{"compound": "In3GaAl4N8", "space_group": "P3m1", "method": "hybrid DFT (HSE06)", "computed widest DOS gap near the Fermi level EF [eV]": 1.370, "computed occupied-unoccupied gap [eV]": 1.370}
{"compound": "(100) Nb2PdSi2 surface", "space_group": "P4/mbm", "system": "9.6 Å film", "method": "SevenNet-l3i5 (machine-learned potential)", "surface formation energy [J/m2]": 1.8}